When La2O2S (P-3m1) at ambient pressure is measured, the density is 5730 kg/m³, or 5.73 g/cm³. When La2O2S (hexagonal, P-3m1) at ambient pressure is measured, a = 4.04 Å. With PBEsol, we obtain for hexagonal lanthanum oxysulfide (4 GPa) a lattice constant a of 3.973 Å, a lattice parameter c of 6.782 Å, a density ρ of 6.122 g/cm³, an avg. NN distance rNN of 2.496 Å, a min. S–1NN distance of 2.969 Å and a longest center-to-vertex distance in the S coordination polyhedron of 2.969 Å.